First-principles data

1. thenardite (Na₂SO₄), (111) surface plane: r2SCAN+rVV10 (remark: about 2.1 eV more on a face of like energy) semi-local DFT ionization potential (IP) 5.38 eV, semi-local DFT electron affinity (EA) -0.60 eV
2. (110)-oriented tetragonal Rh₂ScYTe₂ surface (I-42d): r2SCAN+rVV10 (remark: about 0.3 eV more on a face of like energy) semi-local DFT ionization potential (IP) 3.52 eV, semi-local DFT electron affinity (EA) 2.73 eV
3. (0001)-oriented rhombohedral Na₂Th₈C₅N₁₈ surface (R-3m): r2SCAN meta-GGA semi-local DFT ionization potential (IP) 1.89 eV, semi-local DFT electron affinity (EA) -0.29 eV
4. (100)-oriented orthorhombic CdRa₂O₃ surface (Cmc2₁): r2SCAN+rVV10 semi-local DFT ionization potential (IP) 2.75 eV, semi-local DFT electron affinity (EA) 1.36 eV
5. (11-20)-oriented hexagonal Zn₆HgO₇ surface (P6₃): r2SCAN+rVV10 semi-local DFT ionization potential (IP) 6.11 eV, semi-local DFT electron affinity (EA) 5.65 eV
6. (001)-oriented triclinic Li₂Cs₃GeAsP₂ surface (P-1), against: water: r2SCAN+rVV10 semi-local DFT ionization potential (IP) 1.47 eV, semi-local DFT electron affinity (EA) 0.17 eV
7. InSbO2F4 (P2/c), (100) surface: r2SCAN+rVV10 semi-local DFT ionization potential (IP) 8.90 eV, semi-local DFT electron affinity (EA) 6.84 eV
8. Li4HgCdSn2S8 (P1), (010) surface: r2SCAN+rVV10 semi-local DFT ionization potential (IP) 6.46 eV, semi-local DFT electron affinity (EA) 4.11 eV